RhNiSr₃O₆ (No. 167), (112̄0) surface, outermost layer 2 Sr, subsurface 2 O
functional: r2SCAN
out-of-plane displacement of outer strontium atoms (positive away from the slab centre): -0.15 Å